Simulation summary

Compound, Space group, Method, Shear modulus [GPa], Young's modulus [GPa]
Ni2Pd2Cu, I4/mmm, r²SCAN, 63, 170